| Formula | Space group | Case | Functional | Remark | Result |
|---|---|---|---|---|---|
| beta-Ga<sub>2</sub>O<sub>3</sub> | C2/m | Ir<sub>Ga</sub>, charge +1, spin 1/2, on the Ga site with 6 O at a mean 2.00 Å, about Cs symmetry, nucleus: Ga with 4 O at 1.82 to 1.88 Å, 3.37 Å from the atom with the most spin, mean of 2 alike | HSE06 | - | site spin magnetisation (Voronoi-cell integration) 0.000 electrons; local s-channel spin population (PAW-sphere projection) -0.001 electrons; integrated p spin density inside the atomic PAW sphere -0.002 electrons; atomic d spin population ρ<sub>d</sub> (PAW sphere) 0.001 electrons |
| monoclinic HfO<sub>2</sub> | - | Ca<sub>Hf</sub>-Ta<sub>Hf</sub> pair, charge 0, spin 1/2, about C1 symmetry, nucleus: Hf with 7 O at 1.97 to 2.38 Å, 2.11 Å from the atom with the most spin | PBEsol on HSE06 geometries | this charge is never the stable one | site spin magnetisation (Voronoi-cell integration) -0.008 electrons |